Relaxed structures from a DFT study of an O vacancy near the interface of Si2N2O on Si(001)

They can include metastable forms and reference structures, such as a clean host or a free molecule. Learned potentials proposed many of the starting structures, and made any amorphous part.

A periodic cell (H8N50O24Si161, charge +2), relaxed in r2SCAN:
243
Lattice="11.5491 0 0 0 11.5491 0 -0.0578 0.2343 28.0609" pbc="T T T"
O 7.37 7.467 0.117
N 11.324 0.216 0.172
N 3.505 3.322 0.365
Si 9.489 3.894 0.719
Si 6.544 11.465 0.67
Si 1.379 0.321 0.902
Si 5.109 3.691 0.915
Si 5.907 7.623 0.882
Si 1.361 7.763 0.917
Si 9.698 0.087 0.986
Si 10.472 7.804 0.995
Si 2.081 4.014 1.149
Si 1.895 9.804 2.045
Si 5.816 1.802 2.1
Si 9.616 5.864 2.073
Si 5.966 9.641 2.105
Si 5.59 5.7 2.187
Si 9.519 2.055 2.252
Si 9.752 9.671 2.256
Si 1.667 2.081 2.416
Si 1.92 5.977 2.368
Si 3.898 9.765 3.374
Si 3.807 1.921 3.478
Si 7.642 5.813 3.451
Si 7.618 1.992 3.592
Si 11.465 5.781 3.592
Si 7.784 9.626 3.577
Si 0.087 9.755 3.616
Si 11.352 2.049 3.74
Si 3.828 5.934 3.686
Si 7.689 0.042 4.917
Si 3.825 0.054 4.88
Si 3.829 3.888 4.861
Si 7.66 3.939 4.904
Si 7.674 7.711 4.911
Si 11.524 7.775 4.909
Si 3.863 7.907 4.905
Si 11.503 0.085 5.009
Si 11.464 3.958 5.043
Si 1.919 0.09 6.285
Si 5.745 0.077 6.259
Si 9.572 0.064 6.335
Si 1.919 3.917 6.254
Si 5.727 3.947 6.256
Si 9.535 3.95 6.338
Si 1.918 7.807 6.254
Si 5.759 7.82 6.295
Si 9.596 7.767 6.29
Si 1.908 2.023 7.631
Si 5.735 2.021 7.622
Si 1.929 5.855 7.589
Si 5.719 5.864 7.631
Si 1.888 9.718 7.642
Si 9.574 2.012 7.669
Si 9.574 5.864 7.679
Si 5.748 9.742 7.663
Si 9.567 9.694 7.68
Si -0.016 2.032 8.989
Si 3.805 2.047 9.001
Si 7.645 2.034 9.009
Si 0.005 5.839 8.957
Si 3.801 5.854 9
Si 7.636 5.864 9.014
Si 3.81 9.741 9.015
Si 7.647 9.749 9.048
Si 11.523 9.716 9.01
Si -0.007 7.751 10.313
Si 3.799 7.787 10.33
Si 7.632 7.795 10.349
Si -0.014 0.119 10.352
Si 3.782 0.144 10.373
Si 7.649 0.149 10.401
Si -0.013 3.949 10.368
Si 7.644 3.939 10.397
Si 3.783 3.951 10.4
Si 9.602 7.765 11.625
Si 5.693 0.202 11.735
Si 9.623 0.168 11.701
Si 9.609 3.949 11.724
Si 1.895 7.775 11.706
Si 5.702 7.772 11.691
Si 1.875 0.146 11.783
Si 1.863 3.947 11.805
Si 5.703 3.938 11.757
Si 9.658 9.712 12.904
Si 5.655 9.752 12.924
Si 9.566 5.898 13.046
Si 1.817 9.696 13.049
Si 9.672 2.056 13.136
Si 1.886 5.909 13.142
Si 5.718 5.864 13.093
Si 1.87 2.046 13.231
Si 5.689 2.087 13.223
Si 7.668 9.764 14.062
Si 3.78 9.76 14.35
Si 7.735 2.105 14.442
Si 7.654 5.838 14.433
Si 11.447 6.006 14.428
Si 11.441 9.748 14.43
Si 3.845 5.817 14.514
Si -0.03 2.058 14.664
Si 3.755 2.074 14.673
Si 7.504 7.921 15.49
Si 7.689 11.572 15.488
Si 3.64 7.803 15.727
Si 0.059 4.178 15.841
Si 7.793 3.986 15.913
Si 11.285 7.887 15.896
Si 11.435 11.546 15.949
Si 3.714 11.556 15.867
Si 3.825 4.036 16.112
Si 5.596 8.665 16.558
Si 5.833 11.015 16.747
Si 1.749 7.866 17.136
Si 9.136 8.379 17.053
Si 9.353 11.344 17.108
Si 5.907 3.701 17.28
Si 9.779 4.394 17.27
Si 1.803 11.12 17.285
Si 1.831 4.63 17.358
O 9.256 1.202 17.967
N 1.893 9.446 17.989
N 9.022 9.859 18.017
N 1.714 6.289 18.071
N 6.096 2.223 18.296
H 10.099 3.457 18.361
O 1.522 3.49 18.51
N 8.595 7.473 18.509
N 1.94 0.652 18.627
Si 9.875 6.391 18.639
N 6.364 4.708 18.67
H 5.207 7.078 18.695
Si 6.157 0.523 18.751
Si 8.348 8.964 19.434
Si 8.86 1.494 19.503
Si 1.753 2.192 19.453
Si 6.672 3.267 19.551
Si 5.541 5.916 19.562
N 4.875 11.176 19.584
Si 3.33 0.311 19.727
Si 1.197 6.503 19.744
N 11.059 6.959 19.704
Si 1.66 9.429 19.701
N 7.526 0.468 19.858
O 6.817 9.335 19.858
N 3.399 2.014 19.992
N 8.268 3.034 20.011
O 0.058 9.584 19.988
N 4.165 5.055 20.11
O 10.149 1.152 20.419
N 2.12 7.889 20.361
N 2.521 10.597 20.607
Si 4.152 3.337 20.75
Si 10.848 8.366 20.748
Si 5.534 9.969 20.736
N 1.383 5.26 20.828
O 5.753 3.061 20.887
O 6.417 6.462 20.863
N 9.203 8.695 20.906
N 0.826 2.455 20.953
Si 3.036 5.4 21.33
N 4.762 8.53 21.409
Si 7.522 0.303 21.586
Si 10.863 2.025 21.6
Si 8.455 3.243 21.74
O 10.072 3.459 21.806
Si 1.356 3.842 21.84
Si 3.113 8.092 21.833
N 3.068 3.803 21.941
N 6.052 11.101 21.97
Si 5.96 7.414 22.13
H 7.719 4.404 22.212
O -0.02 8.178 22.195
Si 2.446 10.751 22.289
N 8.759 10.934 22.297
N 8.065 1.722 22.49
Si 8.698 9.256 22.485
N 3.065 6.551 22.557
O 3.641 11.727 22.658
N 7.175 8.482 22.756
O 1.097 11.387 22.849
N 2.642 9.237 22.998
Si 5.15 0.303 23.207
N 10.771 1.371 23.212
Si 9.162 0.664 23.41
N 5.181 2.015 23.384
H 6.063 2.5 23.486
N 0.813 4.221 23.465
N 5.399 6.357 23.475
H 6.776 8.873 23.611
Si 11.116 8.049 23.772
Si 0.831 1.045 23.907
O 7.961 6.062 23.874
N 10.549 6.474 23.944
N 9.748 9.098 23.911
N 2.211 2.09 23.977
Si 3.795 5.949 24.038
Si 3.886 2.577 24.321
Si 11.327 5.076 24.446
N 3.505 4.288 24.471
Si 6.544 5.935 24.627
Si 1.899 3.644 24.702
Si 2.225 9.339 24.658
Si 9.221 5.923 24.836
N 0.905 8.198 24.849
N 5.397 11.323 24.801
H 1.821 10.683 24.945
N 8.52 11.525 24.889
N 9.877 4.33 25.02
H 5.214 10.375 25.105
O 6.571 4.424 25.209
Si 9.207 10 25.287
N 3.227 6.767 25.44
O 0.574 0.672 25.462
O 6.439 7.061 25.804
O 3.48 9.279 25.75
N 0.683 5.513 25.888
Si 1.527 6.964 25.896
N 4.131 2.043 25.982
Si 5.416 0.933 26.072
N 6.86 1.917 26.13
O 8.072 9.154 26.095
N 9.794 1.708 26.302
O 8.931 6.661 26.255
O 10.412 10.461 26.286
Si 8.257 0.95 26.36
N 1.629 3.208 26.357
Si 9.761 3.402 26.448
Si 10.977 0.45 26.55
Si 6.875 3.585 26.594
Si 7.706 7.673 26.619
Si 3.563 7.934 26.678
Si 2.948 2.409 27.164
Si 0.795 4.396 27.275
N 8.366 3.848 27.363
N 1.995 7.668 27.405
O 5.453 11.611 27.454
O 5.777 4.211 27.561
H 10.016 8.191 27.643
N 10.784 3.955 27.7
O 2.416 0.99 27.805
O 4.729 8.02 27.753
N 8.144 0.267 27.998

A periodic cell (H8N50O24Si161, charge +2), relaxed in r2SCAN:
243
Lattice="11.5491 0 0 0 11.5491 0 -0.0578 0.2343 28.0609" pbc="T T T"
O 7.371 7.469 0.092
N 11.334 0.232 0.161
N 3.513 3.326 0.362
Si 9.5 3.908 0.71
Si 6.55 11.479 0.666
Si 1.39 0.325 0.893
Si 5.116 3.696 0.916
Si 5.913 7.626 0.87
Si 1.371 7.756 0.908
Si 9.706 0.094 0.977
Si 10.479 7.801 0.989
Si 2.086 4.013 1.147
Si 1.897 9.799 2.039
Si 5.819 1.804 2.102
Si 9.619 5.864 2.078
Si 5.969 9.642 2.098
Si 9.523 2.058 2.244
Si 5.59 5.704 2.186
Si 9.755 9.67 2.247
Si 1.671 2.076 2.414
Si 1.919 5.971 2.369
Si 3.897 9.752 3.375
Si 3.807 1.91 3.483
Si 7.64 5.804 3.454
Si 7.622 1.984 3.592
Si 11.465 5.769 3.598
Si 7.786 9.616 3.574
Si 0.087 9.743 3.615
Si 11.353 2.037 3.739
Si 3.825 5.92 3.69
Si 3.819 3.873 4.872
Si 7.652 3.926 4.909
Si 7.669 7.699 4.914
Si 11.517 7.761 4.915
Si 3.854 7.891 4.913
Si 3.816 11.588 4.885
Si 7.685 11.578 4.917
Si 11.496 0.071 5.011
Si 11.457 3.94 5.05
Si 1.908 0.068 6.296
Si 5.737 0.056 6.263
Si 1.907 3.89 6.271
Si 5.718 3.923 6.266
Si 9.524 3.926 6.346
Si 9.588 7.744 6.299
Si 1.906 7.782 6.268
Si 5.751 7.797 6.301
Si 9.563 11.591 6.34
Si 5.72 1.994 7.635
Si 1.909 5.825 7.609
Si 5.705 5.839 7.642
Si 1.887 1.993 7.655
Si 9.555 1.986 7.68
Si 9.562 5.835 7.693
Si 1.872 9.694 7.655
Si 5.734 9.718 7.669
Si 9.553 9.669 7.688
Si 3.79 2.008 9.021
Si 7.626 1.996 9.025
Si 11.502 1.991 9.016
Si -0.017 5.798 8.986
Si 3.785 5.821 9.015
Si 7.62 5.831 9.027
Si 3.797 9.707 9.025
Si 11.503 9.683 9.025
Si 7.631 9.716 9.056
Si 11.52 7.717 10.332
Si 3.779 7.753 10.344
Si 3.76 0.101 10.396
Si 7.621 0.106 10.42
Si 3.767 3.913 10.419
Si 7.624 3.902 10.413
Si 11.511 3.901 10.407
Si 7.608 7.761 10.36
Si 11.495 11.625 10.382
Si 9.574 7.726 11.64
Si 5.681 7.731 11.707
Si 1.871 7.753 11.72
Si 9.577 11.639 11.743
Si 5.67 0.136 11.764
Si 1.853 3.902 11.834
Si 5.689 3.896 11.781
Si 9.572 3.896 11.765
Si 1.84 11.644 11.795
Si 9.562 9.637 12.973
Si 5.596 9.691 12.97
Si 5.697 5.822 13.115
Si 1.871 5.881 13.147
Si 9.533 5.864 13.064
Si 1.785 9.664 13.083
Si 5.671 2.031 13.237
Si 9.632 1.982 13.17
Si 1.866 1.984 13.255
Si 7.567 9.601 14.164
Si 11.428 5.993 14.423
Si 3.72 9.671 14.386
Si 11.387 9.712 14.444
Si 7.691 1.957 14.491
Si 3.816 5.816 14.528
Si 7.632 5.813 14.47
Si 3.764 1.972 14.708
Si 11.502 2.01 14.668
Si 7.599 11.411 15.576
Si 7.343 7.815 15.672
Si 0.065 4.152 15.809
Si 3.712 7.786 15.792
Si 7.823 3.909 15.874
Si 11.271 7.852 15.919
Si 3.762 11.439 15.926
Si 11.419 11.514 15.961
Si 3.785 3.998 16.074
Si 5.809 10.718 16.922
Si 1.766 7.863 17.104
Si 9.098 8.33 17.064
Si 9.34 11.298 17.116
Si 5.88 3.633 17.153
Si 5.539 8.136 17.241
Si 9.82 4.38 17.267
Si 1.819 4.639 17.345
Si 1.806 11.116 17.277
O 9.242 1.185 17.949
N 1.882 9.448 17.983
N 9.035 9.814 18.044
N 1.708 6.29 18.056
N 6.064 2.272 18.293
H 7.314 5.221 18.303
H 10.155 3.454 18.366
O 1.492 3.509 18.5
N 1.94 0.67 18.62
N 6.418 4.82 18.594
Si 9.947 6.435 18.592
N 8.582 7.427 18.561
Si 6.157 0.531 18.743
Si 1.749 2.214 19.431
Si 5.486 6.171 19.4
Si 8.876 1.53 19.477
Si 6.69 3.29 19.523
Si 8.361 8.95 19.458
N 4.881 11.235 19.629
Si 3.328 0.345 19.722
Si 1.211 6.543 19.717
N 11.088 7.008 19.695
Si 1.663 9.46 19.689
N 7.52 0.548 19.862
N 3.411 2.065 19.944
O 6.858 9.4 19.917
N 8.285 3.098 19.965
N 4.178 5.183 19.968
O 0.069 9.627 20.008
N 2.142 7.924 20.345
O 10.17 1.222 20.395
N 2.522 10.631 20.603
Si 4.156 3.409 20.655
O 6.381 6.6 20.737
O 5.757 3.201 20.837
N 1.409 5.302 20.797
Si 10.87 8.396 20.754
Si 5.551 10.03 20.759
N 9.225 8.707 20.923
N 0.862 2.497 20.953
Si 3.069 5.485 21.249
N 4.763 8.598 21.406
Si 7.541 0.351 21.582
Si 10.887 2.086 21.587
Si 8.477 3.295 21.713
O 10.089 3.52 21.773
Si 1.407 3.896 21.816
Si 3.115 8.149 21.823
N 3.135 3.894 21.873
N 6.081 11.149 21.987
Si 5.964 7.473 22.095
H 7.729 4.457 22.163
O 0.01 8.203 22.197
Si 2.453 10.791 22.284
N 8.784 10.979 22.278
N 8.091 1.777 22.467
N 3.097 6.597 22.514
Si 8.712 9.296 22.48
O 3.657 0.212 22.644
N 7.194 8.506 22.749
O 1.109 11.434 22.847
N 2.643 9.278 23
Si 5.161 0.345 23.208
N 10.788 1.43 23.196
Si 9.185 0.71 23.396
N 5.197 2.058 23.367
N 0.847 4.272 23.432
N 5.427 6.38 23.421
H 6.081 2.534 23.496
H 6.828 8.816 23.651
O 7.981 6.069 23.845
Si 11.127 8.079 23.768
Si 0.847 1.1 23.894
N 2.227 2.148 23.945
N 10.561 6.503 23.933
N 9.76 9.131 23.902
Si 3.817 5.986 23.996
Si 3.901 2.617 24.307
N 3.526 4.329 24.441
Si 11.345 5.103 24.418
Si 6.561 5.966 24.594
Si 1.917 3.701 24.694
Si 2.223 9.373 24.663
Si 9.235 5.942 24.818
N 0.911 8.222 24.848
N 5.401 11.359 24.797
H 1.802 10.711 24.949
N 8.534 11.562 24.871
N 9.9 4.351 24.999
H 5.221 10.409 25.096
O 6.573 4.465 25.204
Si 9.222 10.037 25.275
O 0.587 0.727 25.448
N 3.248 6.809 25.398
O 6.454 7.114 25.749
O 3.475 9.316 25.758
N 0.721 5.517 25.854
Si 1.548 6.98 25.874
N 4.14 2.074 25.967
Si 5.425 0.965 26.07
N 6.87 1.948 26.118
O 8.093 9.187 26.089
O 8.932 6.681 26.231
N 9.803 1.736 26.294
N 1.649 3.229 26.341
O 10.434 10.496 26.262
Si 8.267 0.979 26.352
Si 9.774 3.432 26.433
Si 10.993 0.485 26.539
Si 6.884 3.616 26.586
Si 7.714 7.702 26.597
Si 3.575 7.955 26.662
Si 2.957 2.423 27.155
N 8.379 3.879 27.345
Si 0.812 4.412 27.265
N 2.013 7.66 27.393
O 5.458 11.642 27.448
O 5.786 4.224 27.562
H 10.021 8.184 27.637
N 10.795 3.986 27.683
O 4.745 8.027 27.731
O 2.421 1.001 27.79
N 8.151 0.284 27.984

A periodic cell (H8N50O24Si161, charge +2), relaxed in r2SCAN:
243
Lattice="11.5491 0 0 0 11.5491 0 -0.0578 0.2343 28.0609" pbc="T T T"
O 7.347 7.478 0.08
N 11.372 0.217 0.167
N 3.554 3.26 0.343
Si 9.53 3.923 0.729
Si 6.577 11.469 0.684
Si 1.433 0.272 0.894
Si 5.14 3.674 0.924
Si 5.895 7.615 0.87
Si 1.38 7.692 0.89
Si 9.745 0.085 0.994
Si 10.492 7.785 0.992
Si 2.134 3.96 1.146
Si 1.922 9.744 2.028
Si 5.854 1.793 2.114
Si 9.634 5.863 2.1
Si 5.98 9.627 2.102
Si 9.565 2.056 2.248
Si 5.599 5.691 2.194
Si 9.781 9.656 2.255
Si 1.712 2.03 2.415
Si 1.943 5.926 2.368
Si 3.914 9.734 3.382
Si 3.842 1.897 3.498
Si 7.651 5.793 3.465
Si 7.661 1.975 3.599
Si 11.491 5.748 3.606
Si 7.804 9.603 3.575
Si 0.117 9.718 3.616
Si 11.394 2.02 3.743
Si 3.842 5.906 3.702
Si 3.845 3.861 4.886
Si 7.675 3.916 4.92
Si -0.002 7.743 4.922
Si 7.69 7.69 4.923
Si 3.876 7.878 4.924
Si 3.842 11.571 4.896
Si 7.712 11.566 4.923
Si 11.528 0.051 5.013
Si 11.486 3.923 5.058
Si 1.934 0.059 6.307
Si 1.934 3.882 6.283
Si 5.743 3.913 6.282
Si 9.614 7.731 6.303
Si 1.931 7.773 6.281
Si 5.775 7.787 6.314
Si 5.765 11.592 6.275
Si 9.593 11.578 6.343
Si 9.551 3.914 6.352
Si 5.744 1.982 7.649
Si 1.937 5.818 7.622
Si 1.914 1.986 7.665
Si 9.582 1.975 7.686
Si 5.732 5.832 7.658
Si 9.589 5.825 7.698
Si 1.897 9.685 7.668
Si 5.762 9.706 7.687
Si 9.581 9.659 7.692
Si -0.02 1.99 9.023
Si 3.813 2.003 9.037
Si 7.655 1.99 9.036
Si 0.009 5.793 8.995
Si 3.81 5.817 9.033
Si 7.653 5.825 9.04
Si 3.82 9.699 9.042
Si 11.526 9.678 9.036
Si 7.665 9.706 9.07
Si -0.005 7.711 10.341
Si 3.781 0.093 10.411
Si 7.649 0.101 10.43
Si -0.01 3.899 10.417
Si 3.795 3.91 10.436
Si 7.656 3.897 10.426
Si 3.8 7.748 10.367
Si 7.648 7.753 10.381
Si 11.521 11.626 10.387
Si 1.882 7.746 11.742
Si 5.714 7.734 11.716
Si 9.615 7.712 11.673
Si 5.696 0.143 11.771
Si 9.61 0.102 11.751
Si 1.878 3.901 11.85
Si 5.721 3.899 11.794
Si 9.605 3.894 11.78
Si 1.855 11.64 11.81
Si 9.6 9.648 12.972
Si 5.618 9.699 12.972
Si 5.732 5.833 13.125
Si 9.575 5.845 13.107
Si 1.797 9.66 13.104
Si 5.7 2.034 13.248
Si 9.656 1.987 13.191
Si 1.895 5.877 13.174
Si 1.893 1.981 13.266
Si 7.606 9.635 14.147
Si 3.739 9.675 14.389
Si 7.716 1.993 14.51
Si 3.849 5.838 14.532
Si 7.662 5.807 14.494
Si 11.468 5.925 14.49
Si 11.394 9.729 14.481
Si -0.015 2.009 14.683
Si 3.789 1.994 14.711
Si 7.351 7.849 15.63
Si 7.634 11.436 15.57
Si 3.778 7.807 15.808
Si 7.787 3.92 15.932
Si 0.119 4.084 15.919
Si 11.319 7.829 15.937
Si 3.797 11.454 15.909
Si 11.455 11.539 16.007
Si 3.832 4.025 16.057
Si 5.843 10.738 16.899
Si 9.126 8.42 16.994
Si 1.817 7.867 17.115
Si 9.359 11.361 17.138
Si 5.858 3.739 17.257
Si 9.802 4.357 17.273
Si 5.615 8.185 17.259
Si 1.869 11.137 17.296
Si 1.929 4.603 17.41
O 9.188 1.241 17.965
N 1.67 6.283 18.02
N 1.896 9.464 18.004
N 9.075 9.839 18.06
N 5.966 2.295 18.358
Si 10.116 6.48 18.423
H 7.789 6.874 18.368
H 10.079 3.562 18.492
N 8.621 7.446 18.535
O 1.841 3.465 18.607
N 6.267 4.831 18.612
Si 6.12 0.562 18.723
N 2.067 0.678 18.655
Si 5.532 6.235 19.349
Si 8.777 1.601 19.487
Si 8.386 9.032 19.475
N 4.877 11.112 19.548
Si 1.887 2.175 19.584
Si 6.519 3.417 19.564
N 11.111 7.058 19.646
Si 1.245 6.557 19.694
Si 1.629 9.452 19.705
Si 3.336 0.186 19.778
N 4.013 5.881 19.789
N 7.479 0.535 19.858
O 6.88 9.391 19.935
N 8.13 3.121 20.012
O 0.04 9.682 20.02
O 10.079 1.291 20.407
N 3.393 1.752 20.406
N 2.059 7.949 20.368
N 1.423 5.307 20.745
O 6.491 6.642 20.682
Si 10.888 8.408 20.745
Si 5.523 9.974 20.719
N 2.521 10.544 20.671
O 5.646 3.314 20.931
N 9.24 8.735 20.917
N 0.818 2.539 20.959
Si 3.153 5.477 21.102
N 4.753 8.576 21.413
Si 4.23 2.745 21.461
Si 7.489 0.353 21.568
Si 10.832 2.146 21.579
Si 8.38 3.309 21.728
O 9.995 3.549 21.793
N 3.138 3.926 21.792
Si 1.399 3.96 21.771
Si 3.093 8.087 21.802
N 5.998 11.158 21.935
Si 5.975 7.444 22.042
H 7.644 4.449 22.246
O -0.025 8.18 22.204
Si 2.364 10.7 22.341
N 8.707 10.981 22.305
N 7.986 1.777 22.495
N 3.069 6.533 22.474
Si 8.698 9.293 22.48
N 7.191 8.486 22.741
O 1.034 11.434 22.822
O 3.553 11.608 22.903
N 2.566 9.179 23.012
N 4.909 2.093 23.068
Si 5.097 0.268 23.177
N 10.719 1.454 23.186
H 5.819 2.55 23.205
Si 9.122 0.729 23.396
N 0.807 4.287 23.368
N 5.428 6.342 23.375
H 6.85 8.709 23.675
Si 11.106 8.071 23.774
Si 0.772 1.11 23.866
N 2.121 2.195 23.926
Si 3.801 5.975 23.926
O 7.969 6.08 23.856
N 9.755 9.148 23.904
N 10.524 6.507 23.958
Si 3.735 2.604 24.327
Si 11.291 5.079 24.34
N 3.488 4.319 24.44
Si 6.538 5.968 24.578
Si 1.831 3.814 24.738
Si 2.188 9.314 24.678
N 5.602 11.482 24.733
Si 9.207 5.945 24.841
H 6.418 10.882 24.775
N 0.871 8.164 24.88
H 1.709 10.645 24.896
N 8.528 11.578 24.906
N 9.874 4.351 25.003
O 6.569 4.475 25.215
N 3.267 6.811 25.347
Si 9.227 10.044 25.285
O 0.568 0.703 25.421
N 0.848 5.356 25.721
O 6.427 7.13 25.725
Si 1.573 6.903 25.826
O 3.395 9.32 25.813
N 4.14 1.989 25.895
Si 5.49 0.983 26.081
O 8.071 9.197 26.072
N 6.905 1.985 26.164
O 8.905 6.688 26.249
N 9.833 1.75 26.331
O 10.426 10.496 26.284
Si 8.299 1.004 26.396
N 1.667 3.144 26.36
Si 9.787 3.448 26.446
Si 11.012 0.478 26.549
Si 6.912 3.655 26.605
Si 7.681 7.712 26.586
Si 3.561 7.929 26.65
Si 2.977 2.353 27.148
Si 0.856 4.348 27.271
N 8.404 3.907 27.367
N 2.007 7.538 27.377
O 5.508 11.646 27.438
O 5.8 4.247 27.574
H 10.022 8.164 27.642
N 10.817 4.034 27.675
O 4.715 8 27.739
O 2.475 0.927 27.786
N 8.18 0.284 28.008

A periodic cell (H8N50O24Si161), relaxed in r2SCAN:
243
Lattice="11.5491 0 0 0 11.5491 0 -0.0578 0.2343 28.0609" pbc="T T T"
N 11.305 0.204 0.146
O 7.343 7.5 0.097
N 3.484 3.346 0.376
Si 9.478 3.894 0.701
Si 6.532 11.481 0.669
Si 1.358 0.33 0.883
Si 5.091 3.698 0.929
Si 5.873 7.639 0.851
Si 1.331 7.772 0.906
Si 9.68 0.08 0.962
Si 10.451 7.801 0.999
Si 2.051 4.032 1.146
Si 1.882 9.808 2.037
Si 5.808 1.806 2.11
Si 9.611 5.851 2.076
Si 5.953 9.643 2.099
Si 9.511 2.046 2.237
Si 5.581 5.713 2.177
Si 9.739 9.671 2.255
Si 1.651 2.082 2.406
Si 1.91 5.988 2.366
Si 7.637 5.802 3.449
Si 3.888 9.752 3.375
Si 3.794 1.907 3.479
Si 7.619 1.98 3.595
Si 11.463 5.768 3.599
Si 7.774 9.611 3.577
Si 0.08 9.743 3.617
Si 11.343 2.032 3.738
Si 3.822 5.924 3.684
Si 3.832 3.874 4.863
Si 7.669 3.925 4.908
Si 7.682 7.692 4.918
Si 11.528 7.758 4.918
Si 3.866 7.889 4.914
Si 3.824 11.587 4.884
Si 7.696 11.574 4.92
Si 11.506 0.069 5.015
Si 11.471 3.936 5.049
Si 1.924 0.061 6.295
Si 5.752 0.052 6.262
Si 1.93 3.885 6.268
Si 5.737 3.921 6.258
Si 9.605 7.74 6.307
Si 1.924 7.775 6.27
Si 5.767 7.789 6.304
Si 9.579 11.587 6.347
Si 9.545 3.923 6.351
Si 1.934 1.986 7.649
Si 5.758 1.993 7.628
Si 1.946 5.816 7.612
Si 5.735 5.828 7.646
Si 9.595 1.983 7.69
Si 9.595 5.83 7.702
Si 1.906 9.687 7.656
Si 5.766 9.712 7.668
Si 9.585 9.666 7.697
Si 0.013 1.989 9.013
Si 3.841 1.995 9.018
Si 7.661 1.993 9.028
Si 0.027 5.791 8.992
Si 3.824 5.801 9.027
Si 7.654 5.822 9.035
Si -0.004 9.68 9.03
Si 3.836 9.696 9.026
Si 7.663 9.71 9.061
Si 0.03 7.712 10.335
Si 3.834 7.741 10.345
Si 3.839 0.09 10.394
Si 7.675 0.102 10.423
Si 0.028 3.892 10.413
Si 3.816 3.885 10.432
Si 7.669 3.892 10.424
Si 7.653 7.754 10.365
Si 0.029 11.627 10.381
Si 9.631 7.723 11.632
Si 9.653 0.111 11.715
Si 1.938 7.74 11.724
Si 5.732 7.713 11.719
Si 5.738 0.107 11.79
Si 5.734 3.865 11.799
Si 9.637 3.883 11.756
Si 1.938 11.64 11.796
Si 1.913 3.886 11.864
Si 9.684 9.665 12.923
Si 9.607 5.848 13.042
Si 5.717 9.658 13.011
Si 5.745 5.799 13.119
Si 1.932 9.663 13.075
Si 9.685 1.977 13.175
Si 1.959 5.878 13.167
Si 1.919 1.956 13.289
Si 5.735 1.996 13.266
Si 7.738 9.588 14.154
Si 7.699 5.748 14.42
Si 11.505 5.977 14.404
Si 3.845 9.641 14.444
Si -0.023 9.728 14.373
Si 7.76 1.945 14.52
Si 3.897 5.834 14.584
Si -0.013 1.973 14.699
Si 3.819 1.984 14.738
Si 7.657 7.758 15.583
Si 7.674 11.384 15.585
Si 0.086 4.137 15.794
Si 11.457 7.902 15.812
Si 7.856 3.892 15.886
Si 3.918 7.785 15.929
Si 3.805 11.446 15.941
Si 11.402 11.427 15.991
Si 3.855 4.013 16.119
Si 5.879 10.752 16.904
Si 1.88 7.891 17.117
Si 9.405 8.006 17.082
Si 5.957 8.284 17.119
Si 9.836 4.284 17.242
Si 9.29 11.003 17.216
Si 5.956 3.734 17.252
Si 1.837 4.676 17.317
Si 1.815 11.131 17.279
O 9.289 0.889 18.05
N 1.75 6.321 18.04
N 1.88 9.48 18.008
H 10.123 3.15 18.146
N 8.876 9.442 18.071
N 6.121 2.248 18.259
O 1.46 3.563 18.479
N 1.915 0.727 18.597
N 6.436 4.742 18.648
Si 9.78 6.271 18.6
N 6.515 7.59 18.664
Si 6.147 0.551 18.753
Si 1.737 2.279 19.407
Si 7.87 8.721 19.404
Si 8.887 1.46 19.505
Si 6.728 3.286 19.503
H 8.68 5.993 19.549
Si 5.883 6.125 19.532
N 11.052 6.979 19.601
N 4.82 11.286 19.64
Si 3.282 0.414 19.711
Si 1.164 6.578 19.681
Si 1.566 9.494 19.704
N 7.476 0.572 19.89
N 3.398 2.146 19.908
N 8.326 3.043 19.964
N 4.334 5.335 20.041
O 11.501 9.618 19.971
O 6.81 9.669 20.145
O 10.187 1.204 20.442
N 2.077 7.969 20.355
Si 4.207 3.484 20.62
Si 10.698 8.333 20.61
N 2.44 10.696 20.597
N 1.462 5.333 20.747
O 5.778 3.135 20.831
N 9.006 8.52 20.793
Si 5.419 10.114 20.84
N 0.861 2.542 20.95
O 6.522 6.534 21.013
Si 3.121 5.551 21.226
N 4.714 8.608 21.452
Si 7.492 0.328 21.58
Si 10.893 2.11 21.598
Si 8.471 3.26 21.694
O 10.077 3.523 21.812
Si 1.44 3.95 21.778
Si 3.051 8.165 21.821
N 3.172 3.948 21.851
O 11.384 8.192 22.092
N 6.01 11.207 22.053
H 7.705 4.409 22.153
Si 5.921 7.501 22.195
N 8.759 10.932 22.227
Si 2.399 10.826 22.275
Si 8.632 9.239 22.388
N 8.076 1.745 22.472
N 3.034 6.627 22.538
O 3.602 0.234 22.676
N 7.117 8.555 22.839
O 1.07 11.455 22.878
N 2.564 9.308 22.984
N 10.766 1.439 23.212
Si 5.1 0.391 23.251
Si 9.17 0.673 23.352
N 5.169 2.091 23.419
H 6.053 2.58 23.444
N 0.841 4.301 23.41
N 5.355 6.416 23.504
Si 11.053 8.057 23.678
H 6.75 9.021 23.666
N 9.698 9.103 23.848
Si 0.82 1.128 23.908
O 7.915 6.057 23.871
N 10.503 6.478 23.9
N 2.208 2.17 23.962
Si 3.75 6.016 24.007
Si 3.877 2.663 24.332
Si 11.302 5.093 24.386
N 3.486 4.359 24.463
Si 6.503 5.958 24.633
Si 2.133 9.372 24.635
Si 1.884 3.724 24.686
Si 9.193 5.929 24.808
N 0.842 8.194 24.781
N 5.319 11.371 24.836
N 8.502 11.539 24.842
N 9.865 4.337 24.993
H 1.668 10.678 24.982
H 5.043 10.441 25.128
O 6.523 4.446 25.221
Si 9.194 10.01 25.22
N 3.173 6.814 25.42
O 0.579 0.763 25.472
O 3.399 9.324 25.733
N 0.653 5.526 25.849
O 6.423 7.08 25.815
Si 1.471 6.994 25.854
N 4.119 2.113 25.995
Si 5.381 0.98 26.091
N 6.844 1.931 26.13
O 8.084 9.174 26.084
O 8.918 6.672 26.234
O 10.417 10.483 26.206
Si 8.237 0.949 26.322
N 9.768 1.716 26.292
N 1.625 3.257 26.344
Si 9.745 3.413 26.422
Si 10.962 0.467 26.519
Si 6.857 3.599 26.591
Si 7.702 7.696 26.601
Si 3.501 7.975 26.655
Si 2.923 2.449 27.161
N 8.356 3.867 27.344
Si 0.773 4.429 27.254
N 1.928 7.7 27.376
O 5.41 11.662 27.478
O 5.773 4.209 27.582
H 9.997 8.188 27.647
N 10.77 3.96 27.678
O 4.673 8.045 27.735
O 2.391 1.021 27.79
N 8.125 0.262 27.973
